ruthenium adatom on the (11-21) face of hcp ruthenium, ideal cut | RPBE (remark: not checked against measurements; this ideal face wouldn't be stable in equilibrium) | formation energy, with the bulk as the reference state 0.11 eV
CH<sub>3</sub>C(O)CC(CH<sub>3</sub>)O adsorbate on Ir(211) | rev-vdW-DF2 (remark: this method missed its lab check) | formation energy w.r.t. CH<sub>4</sub>(g) + H<sub>2</sub>O(g) + H<sub>2</sub>(g) 3.57 eV
self-trapped holes (a peroxide at charge +2) in amorphous InGaZnO4 (cooled at 270 K/ps), on atoms within a few Å of an O site at the top of the valence band, originally bonded to Zn at 1.95 Å, In at 2.10 Å, Ga at 2.12 Å, Ga at 2.13 Å, Fermi level at the conduction band minimum, against the perfect film | hybrid DFT (HSE06) (remark: a learned potential made the glass; not checked against measurements, and a related check on crystals missed; a single hole may be bound too weakly; one site in one model; includes a lasting rearrangement of the glass) | E<sub>form</sub>, charge state +1 1.75 eV
Mo(cyclo[CCHCHCHCH])Cp adsorbed on Mo/N-terminated β-Mo2N(001) | RPBE//rev-vdW-DF2 (remark: the same calculation in rev-vdW-DF2 missed its lab check) | energy of formation from Mo(s), CH<sub>4</sub>(g) and H<sub>2</sub>(g) 12.57 eV